Task: estimate the ωB97M-V/C-PCM//B3LYP-D4 result for Si–N bond cleavage in Si(CH3)3-NHSiH3 (a cluster model of SiCN) by aqueous F⁻ in the presence of NH4⁺ (3 additional explicit water molecules, 1 M preassociated etchant, associative pathway) (remark: this method missed its lab check; the change with temperature is unreliable; ωB97M-V's Si-N barriers are far below those from measured etch rates).
Answer: decadic logarithm of the Eyring–Polanyi rate per bond in s⁻¹ at 80 °C with the pre-formed etchant complex at 1 mol dm⁻³ -1.1